Within LDA on r2SCAN+rVV10 geometries, a slab model of the tetragonal ZrO2 (101) surface (P42/nmc, free-standing, 6 cation layers) (indexed on a 3.6 × 3.6 × 5.2 Å cell, with 2 H2O taken up on each face, doped with 2 Al for Zr and 1 O vacancy per 45 Å² cell, dopants in the second cation layer) (remark: the same calculation in r2SCAN+rVV10 missed its lab check; includes a lasting rearrangement of the host; the doped film is only metastable with the dopants in the middle) is found to have a segregation energy E_seg relative to the slab centre (negative = favourable) of -0.472 eV per Al.

a freestanding (100)-oriented HfO2 thin film 6 cation layers thick, cut from the ferroelectric orthorhombic Pca2_1 phase (polar axis c, 1×2 cell, bare, doped with 1 Al for Hf and 1 F for O per 51 Å² cell, dopants in the second cation layer) was studied in one-shot HSE06 on r2SCAN+rVV10 orbitals and geometries (remark: the same calculation in r2SCAN+rVV10 missed its lab check; includes a lasting rearrangement of the host; the doped film is only metastable with the dopants in the middle; includes a rearrangement of a face with the dopants in the middle), where its segregation energy E_seg relative to the slab centre (negative = favourable) equals -0.486 eV per Al.